DFT results

crystal & system & theory & remark & result \\
\hline
stepped Si(001)-(2×1) with rebonded SB steps, H-terminated except at the reaction site & reaction GeH4(g) → GeH3* + H* (dissociative adsorption) at two neighbouring rebonded atoms at a step's foot (bare Si and bare Si), surface cell area 4.73 nm² & RPBE//r²SCAN+rVV10 & not checked against measurements & adsorption energy before reaction (negative if bound) 0.06 eV; reaction energy (from the separated reactants to the product, at the best site found) -2.21 eV \\
Ru(0001) with 6.0 Cl/nm² on the terrace & etch step *RuOCl + *Cl → RuOCl2(g) (the Ru is an adatom, and takes Cl from the terrace), surface unit cell of 1.01 nm² & r²SCAN+rVV10 & the saddle may be that of another motion & Ru-Cl distance at the transition state (a bond that the reaction forms) 3.56 Å; Ru-Cl distance at the transition state (a bond that the reaction breaks, shorter of two) 3.10 Å; Ru-Cl distance at the transition state (a bond that the reaction breaks, longer of two) 3.32 Å; lower bound on the transition state's imaginary frequency 51 cm-1 \\